Simulation summary

crystal; system; functional; remark; initial-state part of the W 4f shift (relative to the mean line inside the monolayer WSe2 without the defect) [eV]; final-state (screening) part of the W 4f shift (relative to the mean line inside the monolayer WSe2 without the defect) [eV]
amorphous HfO₂ on single-layer WSe₂; "W atom (bonded to 5 Se at 2.49 to 2.54 Å and 1 W at 3.09 Å; 2.5 Å from the defect's centre; 3.1 Å into the monolayer WSe2 from the other interface) at a Se vacancy (charge -1; spin moment 1 μB; 1.6 Å into the monolayer WSe2 from the interface) in a stack"; PBEsol ΔSCF on HSE06+D3(BJ) geometries; "atoms' shifts narrowly missed their lab check; one small model of the interface"; -0.53; -0.05